First-principles data

Crystal & Space group & Functional & Average interband dielectric loss factor ε″ over the 800–2500 nm band \\
\hline
Ba₄RhGa₃ & Pmm2, orthorhombic & DFT (r2SCAN) & 23 \\
Zr₃NiRh₂Zn₃ & P-62m, hexagonal & DFT (r2SCAN) & 47 \\
Zr₄AlSi & I422, tetragonal & DFT (r2SCAN) & 34 \\
WPdB & Cmcm, orthorhombic & DFT (r2SCAN) & 36 \\
KLi₄Pd₃F₁₂ & Im-3, cubic & DFT (r2SCAN) & 0.64 \\
SrCu2AgSb2 & P-3m1 & DFT (r2SCAN) & 14 \\
La2In3 & P4/mbm & DFT (r2SCAN) & 36 \\
TiW & P2₁/m, monoclinic & DFT (r2SCAN) & 44 \\
Sr2Au3ZnSn4 & P-4m2 & DFT (r2SCAN) & 24 \\
LaMgRhGe₂ & I-4m2, tetragonal & DFT (r2SCAN) & 29 \\
V₄Sn₂CN & P-3m1, trigonal & DFT (r2SCAN) & 38 \\
Pd₅Zn₂In & Pbam, orthorhombic & DFT (r2SCAN) & 39 \\
ScPdCuZn & F-43m, cubic & DFT (r2SCAN) & 35 \\
Ba₂AgAu₃Sb₄ & P-4m2, tetragonal & r²SCAN+rVV10 & 18 \\
GdYO₂ & R-3m, rhombohedral & DFT (r2SCAN) & 15 \\
Zr5Sn3Si & P63/mcm & DFT (r2SCAN) & 25 \\
NiAsTe & P2₁/c, monoclinic & DFT (r2SCAN) & 26 \\
MgRhIr₂ & Imma, orthorhombic & DFT (r2SCAN) & 64 \\
Pd₈Se & P-62m, hexagonal & DFT (r2SCAN) & 74 \\
ScBi (scandium bismuthide) & P6₃/mmc, hexagonal & r²SCAN+rVV10 & 14 \\
ScNb₂Mn₃ & P4/mmm, tetragonal & DFT (r2SCAN) & 31 \\
Sc₆Ru₅Rh & Immm, orthorhombic & DFT (r2SCAN) & 9.6 \\
Sc₅NiGa₄ & P4/mmm, tetragonal & DFT (r2SCAN) & 33 \\
Mg₃HfZr₃ & P6₃/m, hexagonal & DFT (r2SCAN) & 46 \\